Calculated properties

According to a mean-field microkinetic model on r2SCAN+rVV10//rev-vdW-DF2 (worse than guessing on published processes), thermal ALD of CuAl2 on Al/Cu-terminated θ-CuAl2(101) from [CuI]3, then Al(CH3)3, then H2 (doses: 10 Pa for 2 s then 100 Pa for 10 s then 100 Pa for 10 s, with 5 s purges) (remark: this model missed its lab check; growth may be false or begin too cold, as the functionals may put it too far downhill; growth from the precursor alone may be false; saturation is unsure, as dense layers rebuild the surface; unlimited, CVD-like growth from an endless supply of gas, off the film's composition, with solid C favoured) has a net Al growth per cycle at 200 °C of 1.1 atoms/nm², a net Cu growth per cycle at 200 °C of 1000 atoms/nm², a net Al growth per cycle at 300 °C of 54 atoms/nm² and a net Cu growth per cycle at 300 °C of 61000 atoms/nm².